Calculated properties

compound, space group, system, theory, remark, result
Rh (rhodium metal), #225, "cleavage along a (111) plane doped with Pd at Rh sites, Pd coverage 4.0 atoms nm⁻² or 1 per 4 primitive 1×1 cells of the plane, no net cell charge, cut through a 2.19 Å interlayer gap, Pd embedded in the bulk before separation", r²SCAN, r2SCAN probably overstates the clean faces' magnetism, net Bader charge of palladium -0.07 e; d_min(Pd-Rh) 2.687 Å; out-of-plane expansion at the sheet 0.05 Å
TaC (tantalum carbide), #225, Pd-on-Ta substitution (Pd_{Ta}), r²SCAN, -, net Bader charge of palladium 0.41 e; magnetic moment on the Pd atom 0 Bohr magnetons; relaxation volume 1.5 Å3; d_min(Pd-C) 2.29 Å